compound & case & functional & remark & transition level above valence band of amorphous InGaZnO4 (+3/+2) [eV] \\
\hline
oxygen-vacancy–nitrogen complex near the interface of an amorphous SiO2 film on amorphous InGaZnO4 & a-InGaZnO4 side of interface 1, d = 2.2 Å & HSE06 hybrid DFT & one site in one model; a metastable level; a nearby site is lower; a lower state of another sort isn't counted; includes a wider rearrangement of the stack; this method missed its lab check & 1.31 \\